Computed values

ZnEt2 adsorbed on bare cubic TaN(100), distorted, coverage 0.65 per nm², intact by r2SCAN+rVV10 (remark: the thin slab distorts; the surface is metastable, as it has a lower form) => shortest bond from adsorbate C to surface Ta 2.81 Å, shortest bond from adsorbate Zn to surface Ta 2.80 Å, shortest bond from adsorbate Zn to surface N 2.08 Å, maximum change in Zn–C bond length upon adsorption 0.056 Å, maximum change in C–H bond length upon adsorption 0.012 Å